Simulation summary

We ran GGA-PBEsol on the band of the umbrella of CH3 bonded to Si (one mode per cell) at the reacting site before the step Cl* + SiMe3* → SiMe3Cl (earlier: SiMe3Cl dissociates at its bond to Cl) on pristine Ru(0001) (computational cell 1.0 nm² in area) (remark: not checked against measurements) and found that its infrared intensity (per cell, field normal to the surface) is 1.9 km/mol. When the band of the antisymmetric Al-C stretch of CH3 bonded to Al (one mode per cell) at the reacting site after the step Si-H* + AlMe3 → Si-AlMe2* + CH4 on 2×1-reconstructed (100) face of silicon with one hydrogen atom chemisorbed on every dimer atom (computational cell 1.2 nm² in area) is calculated with GGA-PBEsol (remark: not checked against measurements; the product may have lower forms; rough, from few k-points), the infrared intensity (per cell, summed over both in-plane directions) is 100 km/mol. When the band of the bend of OH bonded to In and Si (one mode per cell) at the reacting site after the step O-SiMe3* + InMe3 → O-InMe2* + SiMe4 (earlier: SiMe3(NMe2) binds at O-H and loses NMe2 as HNMe2) on low-cristobalite SiO₂(101) (single-silanol coverage: 4.9 nm⁻²) (computational cell 1.6 nm² in area) is calculated with r²SCAN+rVV10 (remark: not checked against measurements; the product may have lower forms), the infrared intensity (per cell, field normal to the surface) is 72 km/mol. When the band of the Hf-N stretch of NH2 bonded to Hf (mixed with the rock of CH3 bonded to N; 2 modes per cell) at the reacting site before the step N-Hf(NH2)(NMe2)2* + NH3 → N-Hf(NH2)2(NMe2)* + HNMe2 (earlier: Hf(NMe2)4 binds at N-H and loses NMe2 as HNMe2, then NH3 replaces the grafted group's NMe2 with NH2, releasing HNMe2) on (0001) face of beta-Si₃N₄ carrying 6.0 NH₂ sites and 6.0 NH sites per nm² (computational cell 1.5 nm² in area) is calculated with r²SCAN+rVV10 (remark: not checked against measurements; less sure, as it couples to atoms that were held), the infrared intensity (per cell, field normal to the surface) is 22 km/mol. We ran rev-vdW-DF2 on the band of the rock of CH2 bonded to C and Ru (mixed with the twist of CH2 bonded to C and Ru; the 2nd highest in wavenumber of 3 such; one mode per cell) at the reacting site after the step Ru(dmbd)(CO)3 → Ru(dmbd)(CO)2* + CO (dmbd = 2,3-dimethylbutadiene) on OH-terminated α-Al₂O₃(0001) with 15.3 bridging OH nm⁻² (computational cell 1.4 nm² in area) (remark: not checked against measurements; the product may have lower forms) and found that its infrared intensity (per cell, field normal to the surface) is 0.0 km/mol. We ran rev-vdW-DF2 on the band of the torsion of OH bonded to Ga (one mode per cell) at the reacting site before the step O-H* + Si2Cl6 → O-Si(SiCl3)Cl2* + HCl (SiCl3 = trichlorosilyl) on amorphous InGaZnO₄ surface with 6.9 OH groups per nm² (computational cell 1.2 nm² in area) (remark: not checked against measurements; one small patch, and a learned potential made the glass) and found that its infrared intensity (per cell, field normal to the surface) is 15 km/mol.